Mg2LaSnGe in I4mm
functional: LDA
mean density of states in a window of roughly ±0.2 eV centred on E_F: 0.417 states/eV per atom

Y4InSnC2 (yttrium indium tin carbide) in P-6m2, (11-20) facet, 7.1 Å thick film
functional: r2SCAN
remark: doubtful
mean density of states in a window of roughly ±0.2 eV centred on E_F: 0.583 states/eV per atom

NiCu8 in I4/mmm
functional: HSE06
mean density of states in a window of roughly ±0.2 eV centred on E_F: 0.217 states/eV per atom

intermetallic Co3PtNi2, (001)-oriented slab, ~10 Å thick, outermost Co replaced by Ru
functional: HISS
remark: doubtful: the run may have ended in a false, metastable or unconverged electronic or spin state
mean density of states in a window of roughly ±0.2 eV centred on E_F: 0.208 states/eV per atom
spin polarization near the Fermi level: -35.40 %
maximum spin magnetic moment on a single atom: 2.381 μ_B

intermetallic Sc4Pt2CuZn in R-3m
functional: HSE06
mean density of states in a window of roughly ±0.2 eV centred on E_F: 0.451 states/eV per atom

intermetallic TaRu in Cmmm
functional: r2SCAN+rVV10
mean density of states in a window of roughly ±0.2 eV centred on E_F: 0.793 states/eV per atom
average Fermi velocity: 4.674 10⁵ m/s

intermetallic CuIn5 in I4/mcm, (100) facet, 3.5 Å thick film
functional: r2SCAN
remark: doubtful
mean density of states in a window of roughly ±0.2 eV centred on E_F: 0.380 states/eV per atom

intermetallic LaScNi2Ga2 in P-3m1, (10-10) facet, 7.4 Å thick film
functional: SOGGA
remark: doubtful: the cells may differ in a second way, such as a distortion that only some of them made, so their differences needn't come from the stated change
mean density of states in a window of roughly ±0.2 eV centred on E_F: 0.645 states/eV per atom